DFT results

formula; symmetry; expt.; method; result
Li₂MgGe₃; Cmcm, No. 63; -; r2SCAN+rVV10; "theoretical density 3.84 g cm⁻³; energy above the convex hull of competing phases 24 meV/atom; cohesive energy 3.14 eV per atom; total DOS at the Fermi energy 0.20 per eV per atom"
CsHgGaSe₃; C2/c, No. 15; -; r2SCAN; "theoretical density 5.60 g cm⁻³; energy above the convex hull of competing phases 11 meV/atom; cohesive energy 2.79 eV per atom"
Ca₂Y; P3̄m1, No. 164; -; r2SCAN; "theoretical density 2.38 g cm⁻³; energy above the convex hull of competing phases 93 meV/atom; cohesive energy 2.67 eV per atom; total DOS at the Fermi energy 1.30 per eV per atom"
MgCrP₂O₇; P1̄, No. 2; -; r2SCAN+U; "theoretical density 3.42 g cm⁻³; energy above the convex hull of competing phases 11 meV/atom"
Pb₂SiAs; R3̄m, No. 166; -; optB86b-vdW; "theoretical density 7.79 g cm⁻³; total DOS at the Fermi energy 0.444 per eV per atom"
Pb₇Bi₄Te₁₁Se₂; P1̄, No. 2; -; r2SCAN; "theoretical density 7.37 g cm⁻³; energy above the convex hull of competing phases 33 meV/atom; cohesive energy 2.86 eV per atom"
MnAlSi; P4/mmm, No. 123; -; r2SCAN+rVV10; "theoretical density 5.14 g cm⁻³; energy above the convex hull of competing phases 99 meV/atom; cohesive energy 4.25 eV per atom"
TaNbPo₄Te₂; Amm2, No. 38; -; r2SCAN+rVV10; "theoretical density 9.89 g cm⁻³; energy above the convex hull of competing phases 45 meV/atom; cohesive energy 3.97 eV per atom; total DOS at the Fermi energy 0.35 per eV per atom"
Re2RuIr; P-6m2; -; r2SCAN; "theoretical density 19.46 g cm⁻³; energy above the convex hull of competing phases 83 meV/atom; cohesive energy 7.28 eV per atom; total DOS at the Fermi energy 0.71 per eV per atom"
BeSb₂; I4₁/amd, No. 141; -; r2SCAN; "theoretical density 5.35 g cm⁻³; cohesive energy 2.97 eV per atom; total DOS at the Fermi energy 0.02 per eV per atom"
DyInO₃; R3̄, No. 148; -; r2SCAN; "theoretical density 7.93 g cm⁻³; energy above the convex hull of competing phases 53 meV/atom"
TiTaReOs; F4̄3m, No. 216; -; HSE06; "theoretical density 16.35 g cm⁻³; energy above the convex hull of competing phases 34 meV/atom"
NaCr₃Te₃; P6₃/m, No. 176; -; r2SCAN; "theoretical density 5.31 g cm⁻³; energy above the convex hull of competing phases 78 meV/atom; cohesive energy 3.10 eV per atom"
TiNbO₃N; P2₁, No. 4; -; r2SCAN; "theoretical density 5.12 g cm⁻³; energy above the convex hull of competing phases 73 meV/atom; cohesive energy 6.66 eV per atom"
AuCu3-type YSn₃; -; -; r2SCAN; "theoretical density 7.14 g cm⁻³; energy above the convex hull of competing phases 82 meV/atom; cohesive energy 3.87 eV per atom; total DOS at the Fermi energy 0.60 per eV per atom"
VBO₄; I4̄, No. 82; -; r2SCAN+U; "theoretical density 2.50 g cm⁻³; energy above the convex hull of competing phases 17 meV/atom"
MnPdO₄; P2/m, No. 10; -; r2SCAN+U; "theoretical density 6.33 g cm⁻³; energy above the convex hull of competing phases 29 meV/atom"
ordered Mg₀.₅Hg₀.₅Sb; P2₁/c, No. 14; -; r2SCAN+rVV10; "theoretical density 6.83 g cm⁻³; energy above the convex hull of competing phases 78 meV/atom; cohesive energy 2.15 eV per atom"
Sc₂TlC; P6₃/mmc, No. 194; -; PBEsol; "theoretical density 7.00 g cm⁻³; energy above the convex hull of competing phases 13 meV/atom; total DOS at the Fermi energy 0.45 per eV per atom"
Tm₂Mo₂O₇; I4₁/a, No. 88; -; r2SCAN+U; "theoretical density 8.04 g cm⁻³; energy above the convex hull of competing phases -8 meV/atom"
TlBa₂O₄; I4/mmm, No. 139; -; r2SCAN; "theoretical density 7.24 g cm⁻³; cohesive energy 4.40 eV per atom; total DOS at the Fermi energy 0.135 per eV per atom"
delta-TaN; -; "density 15.6 g/cm³ (δ, fcc); TaN (hexagonal, P-62m): cohesive energy 7.8 eV per atom (atomization enthalpy at 298 K, thermochemical cycle)"; r2SCAN; "theoretical density 15.24 g cm⁻³; energy above the convex hull of competing phases 397 meV/atom; cohesive energy 7.33 eV per atom; total DOS at the Fermi energy 0.37 per eV per atom"
Ba₂La₂Nd₂Mg₃HfTa₂O₁₈; P3̄, No. 147; -; r2SCAN; "theoretical density 7.42 g cm⁻³; energy above the convex hull of competing phases 15 meV/atom"
InTaS₂; P6₃/mmc, No. 194; -; rev-vdW-DF2; "theoretical density 7.42 g cm⁻³; energy above the convex hull of competing phases 20 meV/atom; total DOS at the Fermi energy 0.38 per eV per atom"
YIn₂; I4₁/amd, No. 141; -; r2SCAN; "theoretical density 6.94 g cm⁻³; energy above the convex hull of competing phases 26 meV/atom; cohesive energy 3.54 eV per atom; total DOS at the Fermi energy 0.58 per eV per atom"
TbCuGeH₂; P6₃/mmc, No. 194; -; r2SCAN; "theoretical density 8.37 g cm⁻³; total DOS at the Fermi energy 0.048 per eV per atom"
A-site ordered spinel LiGaCr₄O₈; -; -; r2SCAN+U; "theoretical density 4.87 g cm⁻³; energy above the convex hull of competing phases -26 meV/atom"
Cs₂In₂O₃; R32, No. 155; -; r2SCAN+rVV10; "theoretical density 5.93 g cm⁻³; energy above the convex hull of competing phases -6 meV/atom; cohesive energy 3.77 eV per atom"
Cu2AuGa8; P4/mmm; -; r2SCAN; "theoretical density 7.67 g cm⁻³; energy above the convex hull of competing phases 45 meV/atom; cohesive energy 3.15 eV per atom; total DOS at the Fermi energy 0.28 per eV per atom"
Ni₃B; Pnma, No. 62; density 8.17 g/cm³ (298 K); r2SCAN; "theoretical density 8.48 g cm⁻³; energy above the convex hull of competing phases -13 meV/atom; cohesive energy 5.28 eV per atom; total DOS at the Fermi energy 0.65 per eV per atom"
K₃Na₃Ni₄O₈; P1, No. 1; -; r2SCAN+U; theoretical density 3.36 g cm⁻³
PbLuMn2Te8; Amm2; -; r2SCAN+rVV10; "theoretical density 6.52 g cm⁻³; energy above the convex hull of competing phases 102 meV/atom; cohesive energy 3.39 eV per atom; total DOS at the Fermi energy 0.32 per eV per atom"